DFT results

At the LAK on r²SCAN geometries level, an O atom (bonded to 3 Ga at 1.84 to 1.96 Å) (the higher in coupling of 2 such) in amorphous In-Ga-O with In:Ga = 1:2 (pristine, quenched model 2) (remark: such values missed their lab check; a learned potential made the glass) shows a nuclear quadrupole coupling constant C_Q of ¹⁷O of 6.06 MHz.
At the CCSD(T)//PBE0-D3(BJ) level, the gas-phase reaction CaEt2 → CaHEt + C2H4 (remark: not checked against measurements; the saddle lies below the separated products) shows a ΔH‡_298K for a single step of 75.3 kJ mol⁻¹.